According to rev-vdW-DF2, the reaction MoO(HCl)(NH)* → MoO(NH)* + HCl* on Mo/N-terminated β-Mo2N(001) (remark: this method missed its lab check; the barrier may be far too high, as the path may not begin at the reactant's lowest pose; only an estimate, as no saddle converged) has an activation barrier from the adsorbed reactant of 0.97 eV. At the DFT-HSE06 level, a tungsten interstitial defect (W_{i}) in InAl7N8 [Cm] (an ordered alloy) (remark: a lower state may be missing; this method missed its lab check on levels) shows a zero phonon line (electron capture at charge +3) of 2.47 eV, a relaxation energy (electron capture at charge +3) of 0.65 eV, a mean phonon energy (electron capture at charge +3) of 80 meV, a lower bound on the Huang Rhys factor (electron capture at charge +3) of 8.1, a classical barrier to nonradiative capture (electron capture at charge +3) of 1.28 eV and an emission peak if radiative (electron capture at charge +3) of 1.82 eV. According to HSE06 on r²SCAN geometries, an O atom (bonded to 1 In, 1 Ga and 1 Zn at 1.86 to 2.19 Å) in amorphous multicomponent oxide with In, Ga and Zn cations in a mole ratio of 1:1:2 (defect-free, quenched sample 4) (remark: such values missed their lab check; a learned potential made the glass; the sign means little, as η is near 1) has a quadrupole coupling C_Q of ¹⁷O of -3.34 MHz. At the DFT-r2SCAN level, a Ga atom (bonded to 4 O; 3.40 Å from the defect) at interstitial H (charge -1; as H on metal; nearest metals Ga at 1.7 Å, Zn at 1.7 Å, Ga at 3.0 Å, In at 3.3 Å and Ga at 3.4 Å) in amorphous InGaZnO4 (remark: such values missed their lab check; a learned potential made the glass; the structure isn't a minimum in HSE06; usually not the lowest form at this charge; the sign means little, as η is near 1) shows a quadrupole coupling C_Q of ⁷¹Ga of 16.9 MHz and a field-gradient asymmetry η of 0.95. At the transition-state theory on r²SCAN+rVV10 level, MoF6 adsorbed on a full inhibitor layer of 3-hexyne (bound by hexyne → C6H9* + ½ H2; 3.4 per nm²), less one molecule per cell, on bare W(110) slab (1.48 nm² cell) (remark: not checked against measurements; with estimated vibrations) shows a Arrhenius activation energy of molecular desorption (400 °C) of 3.35 eV, a log10 of the prefactor of molecular desorption in s⁻¹ (400 °C) of 16.6, a log10 of the rate constant of molecular desorption in s⁻¹ (250 °C) of -15.7, a log10 of the rate constant of molecular desorption in s⁻¹ (400 °C) of -8.5 and a log10 of the rate constant of molecular desorption in s⁻¹ (550 °C) of -3.9. According to HSE06-D3(BJ)//r²SCAN+rVV10, the reaction Ni* + HfCl4(g) → [1 Hf in Ni's place, with 2 Cl adsorbed]* + NiCl2(g) at a top Ni atom (originally bonded to 5 O) on bare NiO(100) (1.38 nm² cell) (remark: not checked against measurements) has a reaction energy of the conversion of -1.73 eV. According to ωB97M-V without VV10//ωB97X-D3(BJ), gaseous Zr(OtBu)2 (name: bis(tert-butoxo)zirconium) (remark: not checked against measurements; spin-contaminated) has a mean static electronic polarizability of 29.1 Å³. At the rev-vdW-DF2 level, the band of the symmetric Si-Cl stretch of Cl bonded to Si (mixed with the skeletal bend at Si bonded to C, two Cl and N; one mode per cell) at the reacting site after the step N-H* + Si(nPr)Cl3 → N-Si(nPr)Cl2* + HCl on β-Si3N4(0001) with surface densities of 6.0 nm⁻² for NH2 and 6.0 nm⁻² for NH (1.5 nm² cell) (remark: the product may have lower forms) shows a mean length of the stretching bonds of 2.090 Å.